DFT results

crystal	system	functional	barrier height min(Φe, Φh) from InP at the HSE06 level [eV]	VBO for holes coming from InP (HSE06, most stable face) [eV]	ΔEc relative to InP (HSE06, most stable surface) [eV]
MgGeO₃ ilmenite	(0001) slab	band alignment (HSE06, as a correction to r2SCAN+rVV10)	1.07	1.07	3.47